Simulation summary

Crystal  Symmetry  Theory  Result
C₄H₆Mn₂O₆  P2₁/c  r²SCAN+U+rVV10  mean Mn on-site force constant 146 N/m; mean H on-site force constant 242 N/m; mean C on-site force constant 834 N/m; mean O on-site force constant 393 N/m
KV₅S₈  Cm  r2SCAN  mean K on-site force constant 25 N/m; mean V on-site force constant 162 N/m; mean S on-site force constant 142 N/m
CeCo4B4-type DyRh₄B₄  -  r2SCAN  mean Dy on-site force constant 107 N/m; mean Rh on-site force constant 210 N/m; mean B on-site force constant 145 N/m
YbCu₄Ag  F-43m  r2SCAN  mean Yb on-site force constant 114 N/m; mean Cu on-site force constant 101 N/m; mean Ag on-site force constant 60 N/m